Calculated properties

When Bi₃WO₇ in C2, No. 5 is calculated with r2SCAN+U shifted to the HSE06 gap, the refractive index n (λ → ∞) is 2.58, the ion-clamped dielectric constant is 6.67, the refractive index at 589 nm is 3.02, the long-wavelength birefringence is 0.105, the Δn at 589 nm is 0.678 and the energy at which direct absorption first reaches 1 per micrometre is 1.72 eV. When Zn₂Ge₃O₈ in P4₃32, No. 212 is calculated with r2SCAN shifted to the HSE06 gap, the refractive index n (λ → ∞) is 1.85, the ion-clamped dielectric constant is 3.42, the refractive index at 589 nm is 1.87, the reciprocal dispersive power is 47, the energy at which direct absorption first reaches 1 per micrometre is 4.81 eV and the theoretical absorption onset energy minus bandgap is 0.22 eV. We ran r2SCAN shifted to the HSE06 gap + SOC on Cs3Y2BiSe6 in C2/m and found that its refractive index n (λ → ∞) is 2.49, its ion-clamped dielectric constant is 6.20, its refractive index at 589 nm is 2.77, its long-wavelength birefringence is 0.140, its Δn at 589 nm is 0.230 and its energy at which direct absorption first reaches 1 per micrometre is 2.70 eV. When NaCmCl₄ in P1̄, No. 2 is calculated with r2SCAN+rVV10 shifted to the HSE06 gap, the refractive index n (λ → ∞) is 1.76, the ion-clamped dielectric constant is 3.09, the refractive index at 589 nm is 1.78, the long-wavelength birefringence is 0.027, the Δn at 589 nm is 0.029 and the reciprocal dispersive power is 48. When Cs₂TlCa₂Cl₇ in I4/mmm, No. 139 is calculated with r2SCAN+rVV10 shifted to the HSE06 gap, the refractive index n (λ → ∞) is 1.69, the ion-clamped dielectric constant is 2.86, the refractive index at 589 nm is 1.72, the long-wavelength birefringence is 0.004, the Δn at 589 nm is 0.004 and the reciprocal dispersive power is 38. When MgCu₂P₄ in Fddd, No. 70 is calculated with r2SCAN shifted to the HSE06 gap, the refractive index n (λ → ∞) is 3.61, the ion-clamped dielectric constant is 13.0, the refractive index at 589 nm is 4.39, the long-wavelength birefringence is 0.159, the Δn at 589 nm is 0.387 and the energy at which direct absorption first reaches 1 per micrometre is 1.06 eV. We ran r2SCAN+rVV10 shifted to the HSE06 gap on UO₂Cl in Cmcm, No. 63 and found that its refractive index n (λ → ∞) is 2.03, its ion-clamped dielectric constant is 4.14, its refractive index at 589 nm is 2.09, its long-wavelength birefringence is 0.154, its Δn at 589 nm is 0.177 and its reciprocal dispersive power is 24. We ran r2SCAN+U shifted to the HSE06 gap on PbUF₆ in Cmme, No. 67 and found that its refractive index n (λ → ∞) is 1.66, its ion-clamped dielectric constant is 2.75, its refractive index at 589 nm is 1.68, its long-wavelength birefringence is 0.009, its Δn at 589 nm is 0.010 and its reciprocal dispersive power is 48. When In₆IBr₅ in C2/m, No. 12 is calculated with r2SCAN+rVV10 shifted to the HSE06 gap, the refractive index n (λ → ∞) is 2.67, the ion-clamped dielectric constant is 7.15, the refractive index at 589 nm is 3.17, the long-wavelength birefringence is 0.181, the Δn at 589 nm is 0.162 and the energy at which direct absorption first reaches 1 per micrometre is 1.37 eV. We ran r2SCAN shifted to the HSE06 gap on Ca3La2PuN6 in C2/m and found that its refractive index n (λ → ∞) is 2.71, its ion-clamped dielectric constant is 7.36, its refractive index at 589 nm is 3.20, its long-wavelength birefringence is 0.220, its Δn at 589 nm is 0.544 and its energy at which direct absorption first reaches 1 per micrometre is 1.68 eV. When CsCdAsCl6 in P312 is calculated with r2SCAN+rVV10 shifted to the HSE06 gap, the refractive index n (λ → ∞) is 1.85, the ion-clamped dielectric constant is 3.43, the refractive index at 589 nm is 1.91, the long-wavelength birefringence is 0.009, the Δn at 589 nm is 0.013 and the reciprocal dispersive power is 19. We ran r2SCAN+rVV10 shifted to the HSE06 gap on C₁₄H₁₅BrO₄S in P1̄, No. 2 and found that its refractive index n (λ → ∞) is 1.74, its ion-clamped dielectric constant is 3.02, its refractive index at 589 nm is 1.78, its long-wavelength birefringence is 0.271, its Δn at 589 nm is 0.311 and its reciprocal dispersive power is 26. When Rb₂Ag₂ThTe₄ in C2/m, No. 12 is calculated with r2SCAN+rVV10 shifted to the HSE06 gap, the refractive index n (λ → ∞) is 2.64, the ion-clamped dielectric constant is 6.96, the refractive index at 589 nm is 3.06, the long-wavelength birefringence is 0.166, the Δn at 589 nm is 0.299 and the energy at which direct absorption first reaches 1 per micrometre is 2.03 eV. We ran r2SCAN shifted to the HSE06 gap on weberite Na₂CuGaF₇ and found that its refractive index n (λ → ∞) is 1.40, its ion-clamped dielectric constant is 1.97, its refractive index at 589 nm is 1.41, its long-wavelength birefringence is 0.025, its Δn at 589 nm is 0.027 and its reciprocal dispersive power is 76. We ran r2SCAN+U shifted to the HSE06 gap on Mg₃Ni₃MnO₈ in R3̄m, No. 166 and found that its refractive index n (λ → ∞) is 2.02, its ion-clamped dielectric constant is 4.07, its refractive index at 589 nm is 2.08, its long-wavelength birefringence is 0.026, its Δn at 589 nm is 0.027 and its reciprocal dispersive power is 22. When SrMoO₃(HAsO₄)·H₂O in C2/c, No. 15 is calculated with r2SCAN shifted to the HSE06 gap, the refractive index n (λ → ∞) is 1.83, the ion-clamped dielectric constant is 3.34, the refractive index at 589 nm is 1.87, the long-wavelength birefringence is 0.189, the Δn at 589 nm is 0.208 and the reciprocal dispersive power is 30. When TlAlThS₄ in P2₁/m, No. 11 is calculated with r2SCAN+rVV10 shifted to the HSE06 gap, the refractive index n (λ → ∞) is 2.43, the ion-clamped dielectric constant is 5.92, the refractive index at 589 nm is 2.56, the long-wavelength birefringence is 0.027, the Δn at 589 nm is 0.028 and the reciprocal dispersive power is 15. When Rb₃ScSb₂ in Ibam, No. 72 is calculated with r2SCAN+rVV10 shifted to the HSE06 gap, the refractive index n (λ → ∞) is 2.46, the ion-clamped dielectric constant is 6.04, the refractive index at 589 nm is 3.15, the long-wavelength birefringence is 0.175, the Δn at 589 nm is 0.175 and the energy at which direct absorption first reaches 1 per micrometre is 1.81 eV. When TlAs₄O₆Br in P6/mmm, No. 191 is calculated with r2SCAN+rVV10 shifted to the HSE06 gap, the refractive index n (λ → ∞) is 2.03, the ion-clamped dielectric constant is 4.12, the refractive index at 589 nm is 2.09, the long-wavelength birefringence is 0.128, the Δn at 589 nm is 0.143 and the reciprocal dispersive power is 25. We ran r2SCAN+rVV10 shifted to the HSE06 gap on K₂Bi₂US₆ in C2/m, No. 12 and found that its refractive index n (λ → ∞) is 2.37, its ion-clamped dielectric constant is 5.60, its refractive index at 589 nm is 2.48, its long-wavelength birefringence is 0.263, its Δn at 589 nm is 0.321 and its energy at which direct absorption first reaches 1 per micrometre is 3.15 eV. When NaLi₂Sc₃S₆ in C2/m, No. 12 is calculated with r2SCAN shifted to the HSE06 gap, the refractive index n (λ → ∞) is 2.41, the ion-clamped dielectric constant is 5.79, the refractive index at 589 nm is 2.56, the long-wavelength birefringence is 0.159, the Δn at 589 nm is 0.217 and the reciprocal dispersive power is 11. When CuPdCl4 in P-1 is calculated with r2SCAN+rVV10 shifted to the HSE06 gap, the refractive index n (λ → ∞) is 2.07, the ion-clamped dielectric constant is 4.30, the refractive index at 589 nm is 2.20, the long-wavelength birefringence is 0.536, the Δn at 589 nm is 0.688 and the energy at which direct absorption first reaches 1 per micrometre is 2.61 eV. We ran r2SCAN+rVV10 shifted to the HSE06 gap on C16H13ClO2 in P21 and found that its refractive index n (λ → ∞) is 1.90, its ion-clamped dielectric constant is 3.60, its refractive index at 589 nm is 2.02, its long-wavelength birefringence is 0.497, its Δn at 589 nm is 0.661 and its reciprocal dispersive power is 8.1. We ran r2SCAN+rVV10 shifted to the HSE06 gap on C₁₆H₂₄Br₂O₈ in P1̄, No. 2 and found that its refractive index n (λ → ∞) is 1.68, its ion-clamped dielectric constant is 2.81, its refractive index at 589 nm is 1.71, its long-wavelength birefringence is 0.177, its Δn at 589 nm is 0.209 and its reciprocal dispersive power is 28. When Ga2TiF8 in C2/m is calculated with r2SCAN+U shifted to the HSE06 gap, the refractive index n (λ → ∞) is 1.70, the ion-clamped dielectric constant is 2.90, the refractive index at 589 nm is 1.77, the long-wavelength birefringence is 0.109, the Δn at 589 nm is 0.187 and the reciprocal dispersive power is 11. When RbCdInF6 in Imma is calculated with r2SCAN shifted to the HSE06 gap, the refractive index n (λ → ∞) is 1.42, the ion-clamped dielectric constant is 2.01, the refractive index at 589 nm is 1.43, the long-wavelength birefringence is 0.006, the Δn at 589 nm is 0.007 and the reciprocal dispersive power is 71. We ran r2SCAN shifted to the HSE06 gap on MnGa₂S₄ (manganese thiogallate) in I4̄2m, No. 121 and found that its refractive index n (λ → ∞) is 2.31, its ion-clamped dielectric constant is 5.32, its refractive index at 589 nm is 2.41, its long-wavelength birefringence is 0.051, its Δn at 589 nm is 0.063 and its energy at which direct absorption first reaches 1 per micrometre is 2.82 eV. When Sr4GeP4 in P-43n is calculated with r2SCAN+rVV10 shifted to the HSE06 gap, the refractive index n (λ → ∞) is 2.75, the ion-clamped dielectric constant is 7.59, the refractive index at 589 nm is 3.33, the energy at which direct absorption first reaches 1 per micrometre is 1.98 eV, the theoretical absorption onset energy minus bandgap is 0.23 eV and the energy at which direct absorption first reaches 10 per micrometre is 2.37 eV. We ran r2SCAN shifted to the HSE06 gap on Sr2ZrSnO6 in Fm-3m and found that its refractive index n (λ → ∞) is 1.93, its ion-clamped dielectric constant is 3.72, its refractive index at 589 nm is 1.96, its reciprocal dispersive power is 42, its energy at which direct absorption first reaches 1 per micrometre is 6.32 eV and its theoretical absorption onset energy minus bandgap is 0.43 eV. We ran r2SCAN shifted to the HSE06 gap on Mg₂GaVO₆ in R3, No. 146 and found that its refractive index n (λ → ∞) is 2.15, its ion-clamped dielectric constant is 4.62, its refractive index at 589 nm is 2.25, its long-wavelength birefringence is 0.122, its Δn at 589 nm is 0.143 and its reciprocal dispersive power is 16. We ran r2SCAN shifted to the HSE06 gap on YPO₄ (yttrium phosphate) in P2₁/c, No. 14 and found that its refractive index n (λ → ∞) is 1.77, its ion-clamped dielectric constant is 3.13, its refractive index at 589 nm is 1.79, its long-wavelength birefringence is 0.045, its Δn at 589 nm is 0.048 and its reciprocal dispersive power is 70. In the lab, YPO4 (xenotime) shows a refractive index of 1.72 (at 589 nm, mineral). In the lab, YPO4 (xenotime, I41/amd) shows a size of the birefringence of 0.095 (at 589 nm). When Cs6InAs3 in P21/m is calculated with r2SCAN+rVV10 shifted to the HSE06 gap, the refractive index n (λ → ∞) is 2.66, the ion-clamped dielectric constant is 7.06, the refractive index at 589 nm is 3.31, the long-wavelength birefringence is 0.356, the Δn at 589 nm is 0.804 and the energy at which direct absorption first reaches 1 per micrometre is 1.60 eV.